Calculated properties

Crystal; Symmetry; Case; Functional; Remark; Energy of H2O's fragments side by side by a learned potential, which relaxed the structures [eV]
orthorhombic CsSc₃O₅; No. 63; (010) face; PET-MAD, on structures that it relaxed and DFT didn't; on (010), O next to Sc, H to O; -0.45